Calculated properties

[HSE06] IrSbS in No. 29: calculated smallest direct gap = 2.389 eV
[r2SCAN+SOC] Sr₄GeTe₅ in No. 139: calculated smallest direct gap = 1.191 eV